Computed values

PBEsol predicts that the (001) surface of YGeBi (Cmcm) (6.2 Å film) (remark: doubtful) has a density of states within about 0.2 eV of the Fermi level of 0.677 states/eV per atom.

MS0 gives In2Te (Cmcm) a density of states within about 0.2 eV of the Fermi level of 0.390 states/eV per atom.

r²SCAN gives LaMg2As2 (P-3m1) a density of states within about 0.2 eV of the Fermi level of 0.363 states/eV per atom.

r²SCAN predicts that Ti2Ba3O6(101) (I4/mmm) (3.9 Å film) has a density of states within about 0.2 eV of the Fermi level of 0.919 states/eV per atom.

GAM predicts that a (001) film of Ir2O2F3 (about 11 Å thick (on the ordered crystal's own axes), with Cl for the outermost F) (remark: doubtful: the cells may be in different spin or electronic states, so their differences needn't come from the stated change) has a density of states within about 0.2 eV of the Fermi level of 0.490 states/eV per atom.

HSE06 gives HfSc2B6 (P6/mmm) a density of states within about 0.2 eV of the Fermi level of 0.200 states/eV per atom.

HSE06 gives a (10-11) surface slab of Pt4Co (about 7 Å thick ({733} on the underlying cubic axes), with Ir for the outermost Pt) a density of states within about 0.2 eV of the Fermi level of 0.513 states/eV per atom, a spin polarisation near the Fermi level of -18.13 % and a largest spin moment on one atom of 2.376 μB.

HSE06 predicts that a (0001) surface slab of Co9WTa2 (about 12 Å thick ({111} on the underlying cubic axes), with Rh for the outermost Co) has a density of states within about 0.2 eV of the Fermi level of 0.436 states/eV per atom.

r²SCAN gives NiPdCo4(11-20) (P3m1) (3.8 Å film) a density of states within about 0.2 eV of the Fermi level of 0.792 states/eV per atom, a spin polarisation near the Fermi level of -67.36 % and a largest spin moment on one atom of 2.180 μB.

LDA gives Al3NiRh2(110) (P4/mmm) (8.4 Å film) a density of states within about 0.2 eV of the Fermi level of 0.437 states/eV per atom.

SOGGA predicts that NiAu4Zn3 (P4/mmm) has a density of states within about 0.2 eV of the Fermi level of 0.389 states/eV per atom.

PBEsol predicts that Zr8N3O2(110) (C2/m) (16.5 Å film) has a density of states within about 0.2 eV of the Fermi level of 0.645 states/eV per atom.

PBEsol predicts that Ag5Pd6Mg(010) (Cmmm) (18.0 Å film) has a density of states within about 0.2 eV of the Fermi level of 0.502 states/eV per atom.

HSE12s gives CoWGe (P-62m) a density of states within about 0.2 eV of the Fermi level of 0.483 states/eV per atom, a spin polarisation near the Fermi level of -15.81 % and a largest spin moment on one atom of 1.846 μB.

LDA gives Sc2BaS3(11-20) (P-3m1) (9.5 Å film) a density of states within about 0.2 eV of the Fermi level of 0.566 states/eV per atom.

HSE06 predicts that PdMnNb2(110) (P4/mmm) (6.1 Å film) (remark: doubtful) has a density of states within about 0.2 eV of the Fermi level of 0.375 states/eV per atom.

HSE06 gives Sn4Ni2Pt(10-11) (R-3m) (10.7 Å film) a density of states within about 0.2 eV of the Fermi level of 0.392 states/eV per atom.

vdW-DF2 predicts that MoVN(100) (P4/nmm) (5.8 Å film) has a density of states within about 0.2 eV of the Fermi level of 0.790 states/eV per atom.

HSEsol predicts that the (001) surface of ScZnSn (Pnma) (12.3 Å film) has a density of states within about 0.2 eV of the Fermi level of 0.395 states/eV per atom.

r²SCAN+D3(BJ)-ATM gives the (10-11) surface of Ag2Cu2In (R-3m) (7.5 Å film) (remark: doubtful) a density of states within about 0.2 eV of the Fermi level of 0.332 states/eV per atom.

r²SCAN predicts that alpha-WB(100) (6.2 Å film) has a density of states within about 0.2 eV of the Fermi level of 0.476 states/eV per atom.

HSE06 predicts that La5NS4(110) (I4/mmm) (8.6 Å film) has a density of states within about 0.2 eV of the Fermi level of 0.281 states/eV per atom.

r²SCAN+rVV10 gives Zn6TiZr5(010) (Cmmm) (20.7 Å film) a density of states within about 0.2 eV of the Fermi level of 0.489 states/eV per atom.

rev-vdW-DF2 gives PdLa2Ge2 (C2/m) a density of states within about 0.2 eV of the Fermi level of 0.626 states/eV per atom.

HSE06 predicts that GaCuAu2Sc4(11-20) (R-3m) (7.0 Å film) has a density of states within about 0.2 eV of the Fermi level of 0.484 states/eV per atom.

LDA gives a (001) film of HfTaSi (about 7 Å thick (on the ordered crystal's own axes), with Nb for the outermost Hf) a density of states within about 0.2 eV of the Fermi level of 0.597 states/eV per atom.

r²SCAN gives a (10-10) surface slab of Sn4CuAuPd2 (about 11 Å thick, with In for the outermost Sn) (remark: doubtful) a density of states within about 0.2 eV of the Fermi level of 0.366 states/eV per atom.

LDA gives Sc7Y3 (C2/m) a density of states within about 0.2 eV of the Fermi level of 1.883 states/eV per atom.

HSE06 predicts that SnVTi2(110) (P4/mmm) (11.7 Å film) has a density of states within about 0.2 eV of the Fermi level of 0.699 states/eV per atom.

vdW-DF2 gives Gd2CoAl4Ge2 (I4/mmm) a density of states within about 0.2 eV of the Fermi level of 0.391 states/eV per atom, a spin polarisation near the Fermi level of -35.62 % and a largest spin moment on one atom of 6.760 μB.

MS-PBEl gives PdPtSc2(110) (Fm-3m) (9.2 Å film) (remark: doubtful) a density of states within about 0.2 eV of the Fermi level of 0.569 states/eV per atom.

r²SCAN+D3(BJ)+SOC predicts that a freestanding sheet of GeSeTe (C2/m) (2 layers) has a density of states within about 0.2 eV of the Fermi level of 0.424 states/eV per atom.